DFT results

* C₁₁H₁₂ClFN₂O₂ (#2): r2SCAN+rVV10 closest C–Cl contact distance 1.73 angstrom
* ScAlSe₃ (#40): r2SCAN+rVV10 shifted to the HSE06 gap calculated absorption onset energy minus bandgap 0.13 eV, direct optical absorption onset E_onset at 10 μm⁻¹ 3.02 eV, direct absorption coefficient at 589 nm 0.00 per μm, theoretical maximum power conversion efficiency of a 0.5 μm thick solar cell from direct absorption 11.2 %
* BaLa₄Mg₅ (#123): r2SCAN shear elastic modulus 17.6 GPa, modulus of elasticity 43.9 GPa, lateral contraction ratio ν 0.25, mass density 4.05 g cm⁻³, bulk modulus 28.8 GPa, A^U 2.8
* Ti₂BiSe (#14): r2SCAN net magnetization 0.00 Bohr magnetons per atom
* CoIr (#59): r2SCAN site-resolved magnetic moment (Co) 2.06 Bohr magnetons, site-resolved magnetic moment (Ir) 0.34 Bohr magnetons
* CaRhIn5 (P4/mmm): r2SCAN Ca 3d partial density of states at the Fermi level per eV per Ca atom 0.33, Rh 4d partial density of states at the Fermi level per eV per Rh atom 0.37, In 5s partial density of states at the Fermi level per eV per In atom 0.046, In 5p partial density of states at the Fermi level per eV per In atom 0.26
* Fe4PdPt5 (P4/mmm): r2SCAN bulk modulus B 218 GPa
* Ti₈Mo₂Rh (#12): r2SCAN unscreened free-carrier plasma energy ħω_p 3.05 eV, smallest eigenvalue of the unscreened plasma frequency tensor 2.80 eV, ħω of the lowest plasmon 9.62 eV, plasmonic FOM (−Re ε/Im ε) at 633 nm 0.07, solar absorptance α_s (opaque) 39 %, luminous transmittance of a 10 nm thick film 20 %
* Ag₂ZnBr₄ (#121): r2SCAN+rVV10 formation energy per atom -0.64 eV atom⁻¹
* ZnMn₅S₈ (#216): r2SCAN + spin-orbit coupling total spin magnetisation (μ₀M_spin) 0.49 T
* BaAg₂SnSe₄ (#23): r2SCAN+rVV10 shifted to the HSE06 gap index of refraction along a at a wavelength of 589 nm 3.11, index of refraction along b at a wavelength of 589 nm 3.11, refractive index along the c axis at 589 nm 2.79
* La₂NiPd₃Al₂ (#156): r2SCAN average volume per atom 20.3 A^3/atom
* CuCrV₄O₁₂ (#5): r2SCAN+U m_e* 7.60 m₀
* BaC₄O₄ (#140): r2SCAN C11 61.5 GPa, C12 41.1 GPa, C13 48.0 GPa, C33 104 GPa, C44 25.1 GPa, C66 24.3 GPa
* Sr2Pt3Ge (R-3m): r2SCAN DOS at E_F with SOC 0.56 per eV per atom
* kyawthuite (BiSbO4) (C2/c): r2SCAN + spin-orbit coupling hole-band spin splitting 0.00 meV, spin-splitting coefficient α_VB 0.00 eV Å, conduction-band spin splitting 0.00 meV, spin-splitting strength α in the conduction band 0.00 eV Å
* Ag₂Au₈In (#12): r2SCAN C11 165 GPa, C12 93.0 GPa, C13 109 GPa, C22 166 GPa, C23 107 GPa, C33 160 GPa
* Sc₄InBiO (#63): r2SCAN principal component of the electric field gradient at the indium site -2.57 ×10²¹ V/m², In quadrupolar asymmetry parameter η_Q 0.13, size of the In NMR quadrupolar coupling C_Q 47.9 MHz, highest pure quadrupole resonance frequency of indium 7.97 MHz, principal component of the electric field gradient at the bismuth site -4.61 ×10²¹ V/m², Bi quadrupolar asymmetry parameter η_Q 0.18
* Sr₂CuAsP (#59): r2SCAN+rVV10 average volume per atom 25.0 A^3/atom
* LaHoPdTe3 (P21/m): HSE06 (remark: 4f levels left out) calculated min. direct gap 0.23 eV
* Fe(SeO₄)F (#2): r2SCAN+U electron effective mass at 4° from [011] 6.3 m₀, effective mass of electrons at an angle of 22° to the normal of the (100) plane 11 m₀
* ScFeOs (#74): r2SCAN mean Bader effective charge Q_B of Sc 1.56 e, mean Bader effective charge Q_B of Fe -0.11 e, mean Bader effective charge Q_B of Os -1.45 e
* LaNiIrAs₂ (#129): r2SCAN Im ε_inter at ħω = 3 eV 12, Im ε_inter at ħω = 5 eV 9.6
* Li₂Nb₄O₁₁ (#15): r2SCAN energy above the convex hull 47 meV atom⁻¹, cohesive energy E_c 6.33 eV atom⁻¹, mass density 4.54 g cm⁻³